compound & space group & case & theory & remark & result \\
\hline
TaNiB & Pnma & (112) surface plane, no spin & r2SCAN & - & workfunction 4.57 eV \\
PbF$_2$(111) [Fm$\bar{3}$m]/GaAs(111)B [F$\bar{4}$3m], lattice match 2 & - & - & r2SCAN+rVV10 with HSE06 band edges & - & valence band offset of the film with respect to the substrate -3.79 eV; conduction band offset of the film with respect to the substrate 0.328 eV \\
AlO$_2$H(100) [Pnma]/Al$_2$O$_3$(100) [C2/m] & - & - & r2SCAN+rVV10 with HSE06 band edges & - & valence band offset of the film with respect to the substrate -1.07 eV; conduction band offset of the film with respect to the substrate 0.147 eV \\
NbN(10$\bar{1}$0) [P$\bar{6}$m2] on NdAlO$_3$(11$\bar{2}$0) [R$\bar{3}$c] & - & - & r2SCAN+rVV10 with HSE06 band edges & this method failed a lab check: a barrier's change between two metals on one substrate; 4f levels left out & electron Schottky barrier 2.68 eV; hole Schottky barrier 3.00 eV \\
Ge/AlAs$_{1-x}$P$_x$ (x = 0.25) heterojunction (substrate: GaAs(110)) & - & - & HSE06 + spin-orbit coupling & this method failed a lab check: barrier for electrons & conduction band offset of the second layer with respect to the first layer -0.0710 eV \\
DyScRu$_4$Si$_2$C$_2$ & Amm2 & - & PBEsol & - & shear modulus μ 75 GPa; Young's modulus E 201 GPa \\
PbF$_4$(001) [I4/mmm] with a NbSe$_2$(0001) [P6$_3$/mmc] overlayer & - & - & r2SCAN+rVV10 & - & shortest nearest-neighbor distance across the interface 2.87 Å; interfacial dipole energy -2.57 eV \\
CdS(110) [F$\bar{4}$3m]/As$_2$Se$_3$(010) [P2$_1$/c] & - & - & r2SCAN+rVV10 with HSE06 band edges & - & valence band offset of the film with respect to the substrate -0.564 eV; conduction band offset of the film with respect to the substrate -0.419 eV \\
P4/nmm LaOBr(001) on P63/mmc WSe2(0001) & - & - & r2SCAN+rVV10 & - & separation work 0.245 J m⁻²; shortest nearest-neighbor distance across the interface 3.70 Å; interfacial dipole energy -0.100 eV \\
K$_3$Sb(10$\bar{1}$0) [P6$_3$/mmc]/Ba$_4$Ta$_2$O$_9$(0001) [P6$_3$/m], lattice match 2 & - & - & r2SCAN+rVV10 with HSE06 band edges & - & valence band offset of the film with respect to the substrate 2.09 eV; conduction band offset of the film with respect to the substrate -2.64 eV \\
Fm-3m NaBr(100) on F-43m NbRuSb(110) & - & - & r2SCAN+rVV10 & - & separation work 0.532 J m⁻²; shortest nearest-neighbor distance across the interface 2.84 Å; interfacial dipole energy -1.76 eV \\
ZrTi$_3$Fe$_4$Sb$_4$ & P$\bar{4}$3m & - & r2SCAN & - & largest local moment 1.99 Bohr magnetons; J$_s$ 0.21 T; magnitude of the spin polarisation of the Fermi-level density of states 96 % \\
Hg$_4$InGa$_7$O$_{16}$ & R$\bar{3}$m & - & HSE06 & - & calculated E$_g$ (with SOC) 2.01 eV \\
BN(110) [F$\bar{4}$3m] with a GaAs(110) [F$\bar{4}$3m] overlayer, lattice match 2 & - & - & r2SCAN+rVV10 & - & separation work 0.147 J m⁻²; shortest nearest-neighbor distance across the interface 2.15 Å; interfacial dipole energy -0.0224 eV \\
Fm-3m Pd(100) on I4/m Hf5Te4(110) & - & - & r2SCAN+rVV10 & - & separation work 2.78 J m⁻²; shortest nearest-neighbor distance across the interface 2.49 Å; Φ(film) − Φ(substrate) 1.74 eV \\
β-ZrSi & Cmcm & partner: GaN(10-10), face: (0 1 0) & r2SCAN+rVV10 & - & adhesion energy per unit area on GaN(10$\bar{1}$0) at the r²SCAN+rVV10 level 2.51 J m⁻²; W$_{ad}$/W$_{coh}$ with GaN(10$\bar{1}$0) (r²SCAN+rVV10) 0.53; r2SCAN+rVV10 interface energy with GaN(10$\bar{1}$0) 1.95 J m⁻² \\